With r²SCAN with spin-orbit coupling, we obtain for BiTeBr (P3m1) a spin splitting at the valence edge in r2SCAN of 166 meV, a Rashba coefficient of the valence edge in r2SCAN of 2.04 eV Å, a share of the valence edge's spins on one axis in r2SCAN of 50 %, an overall share of the valence edge's spins on one axis in r2SCAN of 50 % and a spin splitting at the conduction edge in r2SCAN of 131 meV. Calculations on Rb$_{2}$PbCl$_{6}$ (Fm$\bar{3}$m) with r²SCAN+rVV10 yield a density of 3.77 g/cm³, an energy above competing phases of -48 meV/atom and a cohesive energy of 3.04 eV/atom. Calculations on Nb$_{3}$MoBe$_{2}$B$_{2}$ (Pmm2) with r²SCAN yield a volume of 11.9 Å³ per atom. Calculations on AuCN (P6mm) with r²SCAN+rVV10 yield a magnetic moment of 0.00 μB per atom. Calculations on Bi$_{2}$Th$_{3}$O$_{7}$Se$_{2}$ (P$\bar{3}$m1) with r²SCAN+rVV10 yield a volume of 17.9 Å³ per atom. Calculations on NaTiSi$_{2}$O$_{6}$ pyroxene (C2/c) with r²SCAN+U yield a formation energy of -3.05 eV per atom. With r²SCAN, we obtain for CaPrAlO$_{4}$ (I4mm) (remark: 4f moments left out) a magnetic moment of 0.00 μB per atom. With r²SCAN, we obtain for Mn4Co4C (I4/mmm) a largest atomic moment of 2.89 μB, a magnetisation of 2.04 T, a size of the spin polarisation at Fermi level of 38 % and a lead of parallel spins over the best other order of 169 meV per magnetic atom.